Compound, Symmetry, System, Theory, Result
Sr5PtAg2, "P-1, no. 2", "palladium at the platinum position (Pd_{Pt}), 1-in-4 replacement", DFT-r2SCAN, substitution energy 0.81 eV
CuGa4AlTe8, "P-42m, no. 111", "silicon at the gallium position (Si_{Ga}), 1-in-8 replacement", HSE12, calculated widest gap near the Fermi level 0.837 eV; calculated gap between filled and empty levels 0.000 eV